- an O vacancy with added 2 H near the interface of amorphous Al2O3 on bixbyite In2O3(001), 0.1 Å into the amorphous Al2O3 from interface 1: r2SCAN meta-GGA (remark: one site in one model; a nearby site is lower; a lower state of another sort isn't counted; a lower structure may be missing; the passivant doesn't stay bonded at the defect; the defect moves or rebonds away from this site; includes a wider rearrangement of the stack; an unsure charge correction; not checked against measurements) binding energy (positive if bound) relative to 2 separate atoms of interstitial H 4.9 Å into the amorphous Al2O3 (Fermi level at the VBM of bixbyite In2O3) 1.02 eV, binding energy (positive if bound) relative to 2 separate atoms of interstitial H 4.9 Å into the amorphous Al2O3 (Fermi level at the CBM of bixbyite In2O3) 1.02 eV
- zinc-blende GeSi, yttrium atom occupying a germanium lattice site (Y_Ge): r2SCAN with HSE06 band edges (remark: not converged with the cell's size; this method missed its lab check on levels) zero-phonon line (ZPL) for electron capture at q = 0 0.77 eV, Franck-Condon shift d_FC for capture of an electron by a center of charge 0 0.20 eV, ⟨ħω⟩ (e⁻ capture, initial q = 0) 22 meV, lower limit of the Huang-Rhys parameter for electron capture at q = 0 9.4, classical barrier for nonradiative electron capture in the 0 charge state 0.39 eV, free-to-bound emission linewidth at 300 K (electron capture in charge state 0) 0.25 eV
- clean (0001) facet of Ru, reaction MoO2Cl2 → MoOCl2* + O* at a full inhibitor layer of acetylacetone (enol) (bound by Hacac → C5H7O2* + ½ H2; 2.5 per nm²), in-plane cell area 1.57 nm²: rev-vdW-DF2//r2SCAN+rVV10 (remark: not checked against measurements; the inhibitors move aside, over an unknown barrier) energy of the transition state with respect to the separated reactants -0.30 eV, activation energy E_a referenced to the adsorbed state 0.46 eV, E_TS(inhibited) − E_TS(uninhibited), each at its best site 2.22 eV, ΔE_r for forming the adsorbed products from the non-interacting reactants -0.68 eV
- chlorinated rutile TiO2(110), with 2.6 terminal Cl and 2.6 bridging Cl per nm², surface Cl atom (bonded to 2 Ti; 0.6 Å below the surface's top heavy atom; one of 3 alike): HSE06 ΔSCF on r2SCAN+rVV10 geometries (remark: its lab check passed, but had no case like this) Cl 2p3/2 ionization potential (IP, relative to vacuum, aligned to one experimental line) 204.84 eV
- •N=Si2 center near the interface of Si₃N₄ on Si(001), 1.6 Å into the amorphous Si3N4 from interface 1, total charge 0, reaction: N-H → bare N + H on a nearby anion: RPBE + transition-state theory with a kT/h prefactor (remark: one path at one site in one model; not checked against measurements) log10(k_f/s⁻¹) with zero-point energy correction at 125 °C -0.1, log10(k_f/s⁻¹) with zero-point energy correction at 400 °C 5.5
- amorphous InGaZnO4 (cooled at 270 K/ps), In atom (bonded to 6 O at 2.10 to 2.21 Å), defect-free, quenched sample 4: LAK on r2SCAN geometries (remark: such values missed their lab check, which had only other elements; a learned potential made the glass) ¹¹⁵In quadrupolar coupling constant C_Q -144 MHz
- amorphous 1:1:2 indium-gallium-zinc oxide, O atom (bonded to 1 In, 1 Ga and 1 Zn; 3.82 Å from the defect) at interstitial H (charge +1; as a hydroxyl; nearest metals Zn at 2.3 Å, Zn at 2.6 Å, Zn at 2.6 Å, In at 2.7 Å and In at 2.8 Å): r2SCAN meta-GGA (remark: not checked against measurements; a learned potential made the glass; without the cell's charged background, about 0.2 eV higher per unit of positive charge; with the core hole its sign may differ) initial-state ΔBE(O 1s) vs. the O mean in the defect-free film 0.00 eV, O 1s BE shift (initial state only, same atom, defective minus pristine) 0.17 eV
- PSG with a cation fraction P/(P + Si) of 1/9 (model Si₃₂P₄O₇₄), reaction Si-O + HCl → Si-Cl + H-O of one molecule with one Si-O bond, one 1.62 Å bond taken as typical, in a 141° Si–O–Si linkage with 4 O on the attacked Si and 2 Si on the leaving-group O, once the product has formed: r2SCAN+rVV10 (remark: the glass is a bond-switching model; other bonds change too) Si···O separation of the attacked centre and the leaving atom 3.56 Å, Si(attacked)–Cl(molecule) distance 2.23 Å, distance between the Cl of the molecule and the transferred H 3.75 Å, distance of the transferred hydrogen atom from the leaving oxygen atom 0.97 Å